Crystal  Space group  Case  Functional  Remark  Result
tetragonal ordered BaMo0.5W0.5O4  I-4  -  DFT-PBEsol  -  calculated direct band gap 4.175 eV
cubic CuPo  F-43m  -  PET-MAD-S 1.6 (machine-learned potential)  -  vL (polycrystal) 3.006 km/s; polycrystalline shear wave velocity 1.128 km/s; ΘD (elastic) 126.3 K
Ni3Fe  I4/mmm  on the lattice of Ni3Al  CHGNet 0.3.0 (machine-learned potential)  -  B0 132 GPa
paraelectric LiNbO3  R-3c  -  DFT-PBEsol  doubtful  CBM effective mass 0.58 m₀
rhombohedral ScBiS3  R3c  -  vdW-DF2  -  directionally averaged hole effective mass (harmonic mean) 0.998 m₀
monoclinic InSbTe3  Cm  -  PET-MAD-S 1.6 (machine-learned potential)  doubtful: it includes the strain energy of another functional's geometry  energy relative to the Cmc21 ordering 1.619 meV per atom
tetragonal PtNi8  I4/mmm  no spin  DFT (r2SCAN)  -  lattice parameter along the a axis 7.479 angstrom; lattice parameter c 3.537 angstrom; D_calc 11.16 g cm⁻³; mean nearest-neighbor separation 2.432 angstrom
monoclinic Cu2SiS3  Cc  +1.5% biaxial strain in the (001) plane  hybrid DFT (HSE06)  -  cell volume per atom 18 Å^3/atom
C6FI2N3O6  C2  at 1 GPa  HSE06+D3  -  cell volume per atom 15 Å^3/atom
tetragonal ordered Sr0.5Ca0.5Co4Sn2  I422  -  DFT (r2SCAN)  -  cell volume per atom 18 Å^3/atom
monoclinic V7Mo2  C2/m  at 6 GPa  optB88-vdW  -  cell volume per atom 14 Å^3/atom
tetragonal ordered PbS0.25Se0.5Te0.25  P4mm  -  mTASK  -  CBM effective mass 0.29 m₀
CaLaGa4  F-43m  -  DFT-PBEsol  without LO-TO splitting  highest phonon wavenumber at q = 0 (without LO–TO splitting) 217 cm-1
Ru2RhAl4  R-3m  -  hybrid DFT (HSE06)  -  cell volume per atom 14 Å^3/atom
monoclinic C5H5ClIAs  P21/m  at 1 GPa  r2SCAN+D3(BJ)  doubtful  directionally averaged hole effective mass (harmonic mean) 2.575 m₀
rhombohedral Cs3In3As2  R-3m  on the lattice of Cs3In3P2  hybrid DFT (HSE06)  -  calculated band-gap energy 0.0 eV